Crystal	System	Functional	Lowest nickel–carboxyl oxygen Wiberg bond order	Maximum Ni–O(carboxyl) Wiberg bond index (WBI)	WBI_min(Ni–OH2)	Highest WBI among the Ni–H2O bonds
[Ni(C2H3O2)2(H2O)3] dissolved in water	distorted octahedral, triplet, ligand bound by 3 carboxyl O; ligand, in any protonation state: acetate	ωB97M-V/SMD//B3LYP-D4 with no outer waters	0.16	0.21	0.15	0.17